DFT results

Q: What does transition-state theory on HSE06-D3(BJ)//r2SCAN+rVV10 give for the reaction MoCl5 → MoCl4* + Cl* at a full inhibitor layer of butylphosphonic acid (bound by BuPO3H2 + OH* → PC4H10O3* + H2O; 4.7 per nm²) on amorphous Ta2O5 surface with an OH density of 4.7 nm⁻² (in-plane cell area 1.27 nm², pressure of the gas 10 Pa) (remark: not checked against measurements; from a constrained structure, not a true saddle; one patch of a glass that a learned potential made; the slab has a lower form; with estimated vibrations)?
A: The log10 of the rate constant of the reaction from the adsorbed state in s⁻¹ (400 °C) is -26.9.